r2SCAN with HSE06 band edges + a polaron self-interaction correction gives a substitutional Nb impurity at the Zn site (Nb_Zn) in wurtzite zinc oxide in #186 (with chemical potentials relative to the elements of 0 eV for Nb and 0 eV for Zn) (remark: not checked against measurements) an E_form at the VBM (q = +2) of -5.30 eV.
r2SCAN+rVV10 gives SiF₄ adsorbed on hydroxylated anatase TiO₂(001) with 4.7 × 10¹⁴ terminal OH per cm² (coverage 0.78 per nm², intact) (remark: distant slab atoms move, so it may depend on the cell's size; the real surface's reconstruction is left out) a Bader charge on the adsorbate (net, positive for electron loss) of 0.00 e and an E_vac(after adsorption) − E_vac(before adsorption) of 0.17 eV.
LAK on r2SCAN geometries predicts that an O atom (neighbours Ga at 1.93 Å (which has 4 O), Zn at 2.02 Å (3 O), Zn at 2.13 Å (4 O), In at 2.14 Å (5 O); 2.79 Å from the defect) at an O vacancy holding one H (charge +1; as H on metal; the missing O was bonded to 1 In, 1 Ga and 2 Zn; nearest metals Ga at 1.8 Å, Zn at 2.0 Å, Zn at 2.4 Å, In at 2.6 Å and Zn at 3.5 Å) in amorphous phase of In-Ga-Zn-O with 2:1:3 cation stoichiometry (remark: such values missed their lab check; a learned potential made the glass) has an electric quadrupole coupling constant C_Q of the O-17 nucleus of 4.19 MHz and a quadrupole asymmetry parameter η of 0.86.
LDA on PBEsol geometries gives randomly located aluminum vacancy defects (V_Al) in nickel monoaluminide (NiAl) in #221 (6.1 per 100 lattice sites, or 12% of the Al sites) an electronic density of states at the Fermi energy, N(E_F) of 0.48 states/(eV atom).
HSE predicts that a substitutional vanadium impurity at the Al site in Al₇BN₈ in #8 (an ordered alloy, on the 4b site with 4 N neighbours at a mean 1.90 Å) (remark: less sure for a partly filled d or f shell; the carriers may be the host's own; a charge may not be stable; the host's gap may be too narrow; this method missed its lab check) has a trap level E_t − E_v (-/2-) of 4.75 eV and a trap depth E_c − E_t (-/2-) of 0.31 eV.
r²SCAN gives the vacancy–F complex (V_O–F_O) in HZO (HfZrO₄) in #7 (an ordered alloy, in its lowest form at each charge) (remark: not checked against measurements) a relaxation volume ΔV_rel of the -3 charge state, Fermi energy at the valence band edge of 7.7 Å3, a relaxation volume (charge state -3, electron reservoir at the CBM) of 1.4 Å3, a gradient of formation energy against tensile biaxial strain, (001) plane, charge -3, p-type limit (E_F at VBM) of -18 meV/% and a strain sensitivity of the charged-state formation energy at the VBM, q = -3, uniaxial tensile stress along [100], signed per unit tensile strain of 108 meV/%.
r²SCAN gives an O atom (bonded to 2 In and 1 Ga; 2.98 Å from the defect) at interstitial H (charge +1; as a hydroxyl; nearest metals In at 2.6 Å, In at 2.7 Å, Ga at 3.0 Å, Ga at 3.1 Å and Zn at 3.1 Å) in low-density a-InGaZnO₄ model with ρ = 5.24 g·cm⁻³ (remark: not checked against measurements; a learned potential made the glass; without the cell's charged background, about 0.2 eV higher per unit of positive charge; with the core hole its sign may differ) an initial-state contribution to the O 1s binding energy shift from the average over O atoms in the defect-free film of 0.17 eV and a ΔE_B(O 1s, initial state) with respect to the same site in the defect-free cell of -0.10 eV.
HSE predicts that the Ti interstitial (Tiᵢ) in c-silicon (net spin 2 μB at charge +2 and 3 μB at charge +1) (remark: this level is far from its measurements; from an extrapolated curve; such barriers missed their lab check, and real ones can be far lower) has a classical barrier to hole trapping by the defect in charge state +1, from configuration-coordinate curves of 0.02 eV.
PBEsol on r2SCAN geometries gives a substitutional Ga impurity at the Sc site (Ga_Sc) in scandium trialuminide (Al₃Sc) in #221 (remark: not checked against measurements) a solution energy of Ga relative to bulk Ga and bulk Sc of 2.70 eV.
ωB97M-V//r2SCAN+rVV10 predicts that (ethylcyclopentadienyl)(pyrrolyl)ruthenium adsorbed on a full inhibitor layer of (dimethylamino)trimethylsilane (bound by SiMe3(NMe2) + H* → SiC3H9* + C2H7N; 0.7 per nm²) on methylated amorphous SiO₂ with 2.8 Si-CH₃/nm² and 1.4 OH/nm² (model of SiOCH) (1.45 nm² cell) (remark: not checked against measurements; one patch of a glass that a learned potential made; the slab may have a lower form) has a ΔE_ads for the molecularly adsorbed state (negative = stable) of -0.78 eV.
r2SCAN+rVV10 gives wurtzite Al₀.₇₅Sc₀.₂₅N alloyed with B at 8.33% of the cation sites ((0001) film at +3% biaxial strain, one quasi-random Al32Sc12B4N48 cell, lowest unconstrained path found for polarization reversal in 48 formula units) a saddle-point volume per cation site of 22.26 Å3, a (c/a)_TS of 1.428 and a computed E_g (at the transition state) of 2.75 eV.
transition-state theory on optB88-vdW//r2SCAN+rVV10 gives the reaction [C5H7O2]* + Mo(NtBu)2(NMe2)2 → NMe2* + [C5H7O2]Mo(NtBu)2(NMe2)* (Mo(NtBu)2(NMe2)2 = bis(tert-butylimido)bis(dimethylamido)molybdenum) at a full inhibitor layer of acetylacetone (enol) (bound by Hacac → C5H7O2* + ½ H2; 3.3 per nm²), less one molecule per cell, on bare Mo(110) (1.54 nm² cell, gas at 10 Pa) (remark: not checked against measurements; from a constrained structure, not a true saddle; with estimated vibrations) a log10 of the first-order rate constant for reaction of the adsorbed species, in s⁻¹, at 250 °C of -10.5.
HSE06-D3(BJ)//r2SCAN+rVV10 gives the reaction SiCl2* → SiCl* + Cl* (decomposition of an adsorbed fragment; the group's Cl moves to a surface Ge atom that is two bonds from its site) bridging the two atoms of one dimer (Ge and Ge) on otherwise clean Si(001)-2×1, with its top layer of Ge (2.36 nm² cell) (remark: not checked against measurements) an energy of reaction of 0.45 eV.
r2SCAN+rVV10 gives a vacuum-separated HfO₂ (100) slab containing 5 cation planes and constructed from the nonpolar orthorhombic structure (space group Pbcn) (indexed on a 4.9 × 5.7 × 5.2 Å cell, bare) (remark: not checked against measurements) an average surface M–O_2c bond length of 1.96 Å, a Bader partial charge averaged over surface oxygen atoms bridging 2 cations of -1.22 e, an average surface M–O_3c bond length of 2.07 Å and a Bader partial charge averaged over surface oxygen atoms bridging 3 cations of -1.30 e.
scalar-relativistic PBE0 predicts that the isolated neutral Na–Ba diatomic system (lowest electronic state found, relative to the separate atoms) (remark: not checked against measurements) has a pair interaction energy at an interatomic distance of 1.8 Å of 8.389 eV, a pair interaction energy at an interatomic distance of 2 Å of 4.707 eV, a pair interaction energy at an interatomic distance of 2.2 Å of 2.777 eV, a pair interaction energy at an interatomic distance of 2.4 Å of 1.694 eV, a pair interaction energy at an interatomic distance of 2.6 Å of 1.031 eV and a pair interaction energy at an interatomic distance of 2.8 Å of 0.610 eV.
B3LYP-D4/C-PCM predicts that the third transition state in the aqueous cleavage of the Si-Si bond of Si(SiH3)(OH)2-SiH3 (a cluster model of silicon) by NH3 (3 further explicit waters, etchant at 1 mol/L, associative path; at this point: H transfer) has a Si(central)–Si(leaving) bond length of 4.200 Å and an imaginary frequency magnitude of 770 cm⁻¹.
rev-vdW-DF2//r2SCAN+rVV10 gives Pt(MeCp)Me3 adsorbed on Ge(100)-(2×1), with one H on each dimer atom (coverage 0.78 per nm², intact) (remark: not checked against measurements) a ΔE_ads (negative means binding) of -0.47 eV.
r2SCAN+rVV10//rev-vdW-DF2 gives *CH₃C(O)CHCHCHC → *CH₃C(O)CHCCHC + *H over Ru(0001) (remark: the same calculation in rev-vdW-DF2 missed its lab check) a reaction barrier measured from the adsorbed reactant of 0.32 eV.
transition-state theory on r2SCAN+rVV10 predicts that the reaction HfCp(NMe2)3 → Hf(C5H5)(NMe2)2* + NMe2* (HfCp(NMe2)3 = (cyclopentadienyl)tris(dimethylamido)hafnium) at a full inhibitor layer of pyrrole (bound by pyrrole → C4H4N* + ½ H2; 4.0 per nm²) on bare Cu(111) (1.48 nm² cell, gas at 10 Pa) (remark: not checked against measurements; a product has no bond to the surface, and might desorb; an unconfirmed saddle; the inhibitors move aside, over an unknown barrier; the product can fall back, so it assumes a further step that takes 1 s; with estimated vibrations) has a log10 of the net rate per site in s⁻¹ at 150 °C, for this reaction in the absence of competing ones of -13.4, a log10 of the net rate per site in s⁻¹ at 250 °C, for this reaction in the absence of competing ones of -11.9 and a log10 of the net rate per site in s⁻¹ at 350 °C, for this reaction in the absence of competing ones of -11.7.
RPBE//r2SCAN+rVV10 predicts that initially bare rutile SnO2(110), after adsorbing 2.3 HCl per nm² (1.29 nm² cell) (remark: sensitive to the slab's thickness) has a shift of the vacuum level from the unmodified surface, relative to the potential deep in the slab of 0.10 eV.
scalar-relativistic r2SCAN gives the isolated neutral Rh–Ir diatomic system (lowest electronic state found) a gap from the lowest to the next electron configuration found with the atoms 0.9 Å apart of 0.39 eV, a gap from the lowest to the next electron configuration found with the atoms 1 Å apart of 0.04 eV, a gap from the lowest to the next electron configuration found with the atoms 1.1 Å apart of 0.34 eV, a gap from the lowest to the next electron configuration found with the atoms 1.2 Å apart of 0.14 eV, a gap from the lowest to the next electron configuration found with the atoms 1.3 Å apart of 0.19 eV and a gap from the lowest to the next electron configuration found with the atoms 1.4 Å apart of 0.05 eV.
binary-encounter-Bethe (BEB) theory on Hartree-Fock orbitals with an ωB97M-V threshold predicts that gaseous HfF2 (name: hafnium difluoride) (remark: not checked against measurements; Hartree-Fock's electronic state may differ from DFT's; the spin-orbit correction may lower a closed shell slightly too much) has a total ionisation cross section σ_ion for 10 eV electrons of 0.647 Å², a total ionisation cross section σ_ion for 12 eV electrons of 1.25 Å², a total ionisation cross section σ_ion for 15 eV electrons of 1.93 Å², a total ionisation cross section σ_ion for 20 eV electrons of 2.90 Å², a total ionisation cross section σ_ion for 30 eV electrons of 4.50 Å² and a total ionisation cross section σ_ion for 50 eV electrons of 5.73 Å².
HSE06+D3(BJ)//r2SCAN+rVV10 predicts that a 2-atom Al cluster on bare InP(110) (lowest form found, unreacted with the surface) (remark: the same calculation in r2SCAN+rVV10 missed its lab check; the flat form isn't level) has an E_b/n relative to isolated gas-phase atoms (positive = bound) of 2.70 eV.
r²SCAN gives a vacancy of Hf in HfSiO4 in I41/amd (net spin 1 μB at charge -1 and 0 μB at charge -2) (remark: one charge is never the lowest (negative U)) a configuration-coordinate difference ΔQ between the q = -1 and q = -2 equilibrium geometries of 1.86 amu^½ Å and a maximum atomic displacement between charge states -1 and -2 of 0.10 Å.
harmonic transition-state theory on optB88-vdW//rev-vdW-DF2 gives the dissociation of adsorbed CH₃O into adsorbed CH₃ and O on Ni/Si-terminated NiSi(010) (b < a < c setting) (remark: the same calculation in rev-vdW-DF2 missed its lab check on barriers) a log10 k_f(200 °C) in s⁻¹ of 1.0, a log10 k_f(300 °C) in s⁻¹ of 3.2, a log10 k_f(400 °C) in s⁻¹ of 4.9 and a log₁₀(k_−1/s⁻¹), reverse step, per site with θ = 1 for each reacting adsorbate, T = 300 °C of -7.9.
r²SCAN predicts that H interstitial segregant at the (112)[1-10] symmetrical tilt grain boundary in CuAl₂ (θ phase) (most stable interstitial site, one solute atom per 0.83 nm²) (remark: not checked against measurements) has a ΔE_seg (bulk interstitial reference in CuAl₂, negative = segregation favored) of -0.12 eV.
r2SCAN+rVV10 gives the reaction N-H* + RuCp2 → N-Ru(C5H5)* + CpH (RuCp2 = bis(cyclopentadienyl)ruthenium) on β-Si3N4(0001) with 6.0 OH and 6.0 NH per nm² (1.50 nm² cell) (remark: not checked against measurements; a structure isn't fully relaxed; the slab has a lower form) a ΔE, separated reactants → adsorbed products of 1.87 eV, an E(separated products) − E(separated reactants) of 2.21 eV and a product desorption energy of 0.34 eV.
GGA-PBEsol predicts that Au in Fm-3m (remark: not checked against measurements) has a spin-summed Fermi surface area of 36.5 Å⁻², a mean Fermi velocity v_F of 13.6 ×10⁵ m/s and an electronic density of states at the Fermi energy, N(E_F) of 0.284 states/(eV atom).
scalar-relativistic r2SCAN gives the isolated neutral He–Fe diatomic system (lowest electronic state found, relative to the separate atoms) (remark: not checked against measurements) a pair interaction energy at an interatomic distance of 0.6 Å of 69.38 eV, a pair interaction energy at an interatomic distance of 0.7 Å of 41.62 eV, a pair interaction energy at an interatomic distance of 0.8 Å of 25.44 eV, a pair interaction energy at an interatomic distance of 0.9 Å of 15.62 eV, a pair interaction energy at an interatomic distance of 1 Å of 9.691 eV and a pair interaction energy at an interatomic distance of 1.1 Å of 6.163 eV.
scalar-relativistic MP2 gives the isolated neutral Br–Au diatomic system (lowest electronic state found, relative to the separate atoms) (remark: not checked against measurements) a pair interaction energy at an interatomic distance of 0.5 Å of 3270.4 eV, a pair interaction energy at an interatomic distance of 0.8 Å of 600.5 eV, a pair interaction energy at an interatomic distance of 0.9 Å of 368.0 eV, a pair interaction energy at an interatomic distance of 1 Å of 226.2 eV, a pair interaction energy at an interatomic distance of 1.1 Å of 140.0 eV and a pair interaction energy at an interatomic distance of 1.2 Å of 87.24 eV.
HSE gives interstitial C near the interface of SiO2 on the polar faces of 4H-SiC (1.0 Å into the amorphous SiO2 from interface 1, the Si face, (0001), of 4H-SiC against SiO2, bonded to 1 H + 1 O + 1 Si at charge +2, bonded to 1 O + 3 Si at charge -2) (remark: one site in one model; this method missed its lab check) an isotropic hyperfine constant a_iso for C-13 on the atom carrying the most spin, charge state -1 of 49.9 MHz.
r²SCAN predicts that nickel monophosphide (NiP) in #61 (r2SCAN structure, axes a < c < b) has a Sharvin conductance per unit area through the (001) plane of 0.269 ×10¹⁵ S/m², a Sharvin conductance per unit area through the (100) plane of 0.263 ×10¹⁵ S/m², a Sharvin conductance per unit area through the (010) plane of 0.304 ×10¹⁵ S/m², a Sharvin conductance per unit area through the (110) plane of 0.280 ×10¹⁵ S/m², a Sharvin conductance per unit area through the (101) plane of 0.273 ×10¹⁵ S/m² and a Sharvin conductance per unit area through the (011) plane of 0.285 ×10¹⁵ S/m².